DFT results

Task: estimate the GGA-PBEsol result for the neutral V_Te defect (site 2 of 2) in Ba4SeTe3 (Cmmm) (32-atom cell, from the pure elements) (remark: doubtful).
Answer: E_f 3.76 eV

Task: estimate the GGA-PBEsol result for the Be_Ge defect in beta-germanium nitride (P63/m) (1 in 18).
Answer: energy of substitution 1.39 eV

Q: What does PBEsol+DMFT give for the neutral V_Te defect (site 1 of 2) in Ba2CuTeO6 (C2/m) (40-atom cell)?
A: The max. long-lived d moment (PM state) is 0.920 μ_B and the max. d-shell μ_inst is 0.970 μ_B.

Task: estimate the HSE06 hybrid DFT result for a (100)-oriented Sr2CdPAs surface (Cmc21) (8.7 Å film).
Answer: electron affinity (EA) 2.94 eV

Q: What does r2SCAN meta-GGA give for a (010)-oriented Ti2TaRu3 surface (Cmmm) (19.5 Å film)?
A: The surface energy per unit area is 2.48 J m⁻².

Task: estimate the r2SCAN meta-GGA result for the Pb_Tl defect in Tl2TeCl2Br4 (C2/m) (1 in 8).
Answer: theoretical widest DOS gap near the Fermi level EF 1.778 eV and theoretical gap between the highest occupied and lowest unoccupied levels 0.000 eV

Q: What does HSE06 hybrid DFT give for a (11-20)-oriented HfTi3As2P2 surface (P3m1) (3.6 Å film)?
A: The density of states within about 0.2 eV of the Fermi energy is 0.330 states/eV per atom.

Task: estimate the HSE06 hybrid DFT result for a (101)-oriented Ir3Si surface (I4/mcm) (10.9 Å film).
Answer: WF 5.08 eV

Q: What does vdW-DF2 give for a (100)-oriented Zr3SnN surface (Cmcm) (5.1 Å film)?
A: The WF is 3.87 eV.

Task: estimate the HSE06+D3(BJ) result for the neutral V_Te defect (site 1 of 2) in Pt5S2Se6Te2 (Cm) (30-atom cell, from the pure elements) (remark: doubtful: it includes the strain energy of another functional's geometry).
Answer: E_f 2.57 eV

Q: What does optB86b-vdW give for a (11-20)-oriented InAl4P4As surface (R3m) (7.9 Å film)?
A: The ionization potential is 5.70 eV.

Task: estimate the optB88-vdW result for a (001)-oriented Ba3SiO surface (Pnma) (14.8 Å film) (remark: doubtful: it includes the strain energy of another functional's geometry).
Answer: surface energy per unit area 0.77 J m⁻²